r2SCAN on r2SCAN+rVV10 geometries run on p(2×1)-O/W(110) (0.5 ML, threefold hollow), surface W atom (bonded to O and 10 W, and to Cl of the adsorbate; 1.2 Å below the adsorbate-free surface's top heavy atom; one of 3 alike) beside reacted HfCl4 (split into Cl3Hf (on O and W) and Cl (on W)), coverage 0.88 × 10¹⁴ cm⁻² (remark: other products may be lower) finished: Bader charge on W in the ground state = 0.49 e, Bader charge on core-ionised W, counting the hole's positive charge = -0.06 e, range of initial-state W 4f7/2 core-level shifts among like atoms (max − min) = 0.13 eV
r²SCAN run on 2H-tungsten(IV) selenide (space group P6_3/mmc, #194), hydrogen–vacancy defect pair (H_i–Va_W), 2H polytype, at the measured lattice, charge +1, atom: W with 6 Se at 2.49 to 2.56 Å, 3.2 Å from the defect (remark: the ground state's spin is unsure) finished: ground-state Bader charge of W = 1.15 e
r2SCAN on r2SCAN+rVV10 geometries run on clean (111) surface of platinum, W atom (in C4O4W; bonded to 4 C, and to 4 Pt of the surface) of the adsorbed product of the step W(CO)5* → W(CO)4* + CO* (earlier: W(CO)6 dissociates at its bond to CO), coverage 0.94 × 10¹⁴ cm⁻² (remark: the program warned about the relaxation's electronic state; the product may have lower forms) finished: Bader charge on W in the ground state = 1.57 e, Bader charge on core-ionised W, counting the hole's positive charge = 1.19 e, extra electrons in the adsorbate's Bader volumes with the core hole relative to the ground state (overestimate of charge transfer) = 1.02
r2SCAN on r2SCAN+rVV10 geometries run on p(2×1)-O/Mo(110) (0.5 ML, threefold hollow), W atom (bonded to 5 Cl, and to O of the surface) of intact adsorbed WCl5, coverage 0.89 × 10¹⁴ cm⁻² (remark: partly dissociated, with a bond stretched by over 18%; at best metastable, as a reacted form is lower) finished: Bader charge on W in the ground state = 2.08 e, m_spin at the W site (ground state) = 1.37 μ_B
r²SCAN run on single W impurity in phosphosilicate glass at 1 P : 8 Si, charge q = 0, average of all cells (remark: the glass is a bond-switching model; an electronic state is unsure) finished: Bader charge of W at the transition state of migration = 1.45 e, net spin moment at the migration saddle point = 0.7 μ_B, minimum W–neighbour separation at the saddle point of the migration path = 1.83 angstrom, E_strain of the glass (transition state of migration) = 10.69 eV
r²SCAN run on trinickel silicide (space group Pm-3m, #221), W_i migration finished: net atomic charge of W from Bader analysis, lowest-energy state = 0.80 e, m_W, lowest-energy state = 0.07 μ_B, ground-state relaxation volume = 25.6 Å³, nearest tungsten-nickel separation in the lowest-energy state = 2.50 angstrom, nearest tungsten-silicon separation in the lowest-energy state = 2.62 angstrom